Simulation summary

compound	symmetry	system	method	result
AlCu	-	thin (100)-oriented layer, ≈9 Å thick, Al → Ni substitution at the outermost Al sites	DFT-r2SCAN	work function 4.53 eV
ScSi₂TaO₈	I4̄m2	neutral Si-site vacancy (site 1 of 2), simulation box of 36 atoms	rSCAN	calculated width of the largest electronic gap close to EF 2.465 eV; calculated ε(lowest unoccupied) − ε(highest occupied) 2.465 eV